DFT results

| crystal | symmetry | theory | result |
|---|---|---|---|
| Y6SbAs3Se2 | #12 | r2SCAN+rVV10 | electrons per atom (filled shells, Y 4d) 2.0; electrons per atom (filled shells, Sb 5s) 1.5; band centre from the Fermi level (filled shells, Sb 5s) -9.78 eV; electrons per atom (filled shells, Sb 5p) 3.9; band centre from the Fermi level (filled shells, Sb 5p) -2.78 eV; electrons per atom (filled shells, As 4s) 1.5 |
| GdAgSi | #189 | DFT (r2SCAN) | electrons per atom (filled shells, Gd 5d) 2.2; band centre from the Fermi level (filled shells, Gd 5d) -2.51 eV; electrons per atom (filled shells, Gd 4f) 7.0; band centre from the Fermi level (filled shells, Gd 4f) -5.27 eV; electrons per atom (filled shells, Ag 4d) 9.7; band centre from the Fermi level (filled shells, Ag 4d) -5.18 eV |
| Y2PtGa | P4/mmm | DFT (r2SCAN) | electrons per atom (filled shells, Y 4d) 2.0; band centre from the Fermi level (filled shells, Y 4d) -2.61 eV; electrons per atom (filled shells, Pt 5d) 9.0; band centre from the Fermi level (filled shells, Pt 5d) -3.38 eV; electrons per atom (filled shells, Ga 4s) 1.2; band centre from the Fermi level (filled shells, Ga 4s) -6.53 eV |
| In4Ga4Sn | #139 | DFT (r2SCAN) | electrons per atom (filled shells, In 5s) 1.2; band centre from the Fermi level (filled shells, In 5s) -4.67 eV; electrons per atom (filled shells, In 5p) 1.7; band centre from the Fermi level (filled shells, In 5p) -4.06 eV; electrons per atom (filled shells, Ga 4s) 1.3; band centre from the Fermi level (filled shells, Ga 4s) -5.10 eV |